Calculated properties

| formula | space group | system | theory | result | measured |
|---|---|---|---|---|---|
| K3GeTe3 | No. 15 | - | r2SCAN+rVV10 | enthalpy of formation -1.0 eV atom⁻¹ | - |
| BaPt2GeBi | No. 11 | - | DFT-r2SCAN | interband imaginary permittivity ε″ at 3 eV 11; interband imaginary permittivity ε″ at 5 eV 8.1 | - |
| K3NpSn2S6 | No. 12 | - | r2SCAN+rVV10 | total magnetic moment per atom 0.0 Bohr magnetons per atom | - |
| Sr2Cu4Ge3Sb | No. 115 | Mössbauer signal from 121Sb nuclei | DFT-r2SCAN | chemical isomer shift of antimony with respect to InSb 0.06 mm/s; eQV_zz(Sb) 7.87 mm/s; zz component of the Sb electric-field-gradient tensor in its principal axis system -18.0 ×10²¹ V/m²; asymmetry parameter of the electric field gradient at Sb 0.00 | - |
| AlCr3VS8 | No. 160 | - | DFT-r2SCAN | modulus of rigidity 40.9 GPa; Young modulus 102 GPa; ν 0.25; calculated density 3.43 g/cm3; bulk modulus B 68.4 GPa; elastic anisotropy (universal index) 0.22 | - |
| La2CrTaN5 | No. 4 | - | DFT-r2SCAN | n(La 5d) per atom summed over filled states 1.3; mean energy of the filled lanthanum 5d states measured from the valence band edge -3.34 eV; n(La 4f) per atom summed over filled states 0.2; mean energy of the filled lanthanum 4f states measured from the valence band edge -2.45 eV; n(Cr 3d) per atom summed over filled states 4.3; mean energy of the filled chromium 3d states measured from the valence band edge -3.07 eV | - |
| Mo2C | P-31m | - | DFT-r2SCAN | interband imaginary permittivity ε″ at 0.5 eV 119; interband imaginary permittivity ε″ at 0.75 eV 64; interband imaginary permittivity ε″ at 1 eV 38; interband imaginary permittivity ε″ at 1.25 eV 29; interband imaginary permittivity ε″ at 1.5 eV 26; interband imaginary permittivity ε″ at 2 eV 25 | - |
| LaPtCuIn5 | No. 44 | - | DFT-r2SCAN | interband imaginary permittivity ε″ at 3 eV 15; interband imaginary permittivity ε″ at 5 eV 6.2 | - |
| C6H6CdN4O4 | No. 2 | - | r2SCAN+rVV10 | hole effective mass at 7° from [011] 4.1 m_0; hole effective mass at 19° from [01−1] 7.2 m_0; hole effective mass at 8° from the normal to the bc plane 17 m_0 | - |
| Co2Sb3Te | No. 6 | - | DFT-r2SCAN | interband imaginary permittivity ε″ at 0.5 eV 14; interband imaginary permittivity ε″ at 0.75 eV 9.9; interband imaginary permittivity ε″ at 1 eV 11; interband imaginary permittivity ε″ at 1.25 eV 15; interband imaginary permittivity ε″ at 1.5 eV 19; interband imaginary permittivity ε″ at 2 eV 23 | - |
| InTeI | P21/c | - | r2SCAN+rVV10 | modulus of rigidity 6.9 GPa; Young modulus 17.9 GPa; ν 0.30; calculated density 5.24 g/cm3; bulk modulus B 13.3 GPa; elastic anisotropy (universal index) 3.5 | density = 5.07 g/cm³ (monoclinic, experimental density, not X-ray) |
| Hf3BSe3 | No. 11 | - | DFT-r2SCAN | n(Hf 5d) per atom summed over filled states 2.8; n(B 2p) per atom summed over filled states 2.7; barycentre of the filled part of the B 2p band referenced to the Fermi energy -2.19 eV; n(Se 4p) per atom summed over filled states 4.5; barycentre of the filled part of the Se 4p band referenced to the Fermi energy -3.35 eV | - |
| Y5ScAl6 | No. 71 | - | DFT-r2SCAN | plasma frequency ωp 3.30 eV; √⟨v_F²⟩ 5.23 ×10⁵ m/s; ρλ 26.1 ×10⁻¹⁶ Ω m²; lowest Drude plasma frequency 3.19 eV; ωp,max 3.36 eV; resistivity × MFP along the best axis 25.3 ×10⁻¹⁶ Ω m² | - |
| SrVF5 | No. 14 | - | r2SCAN+U | E_above_hull 0.0 meV atom⁻¹; calculated density 4.14 g/cm3 | - |
| Mg3PdSn | Pmma | - | DFT-r2SCAN | real part of the dielectric function at 633 nm -14; imaginary permittivity ε″ at 633 nm 27 | - |
| Sr3Au2Sn3 | No. 63 | - | DFT-r2SCAN | real part of the dielectric function at 633 nm 4.2; imaginary permittivity ε″ at 633 nm 18 | - |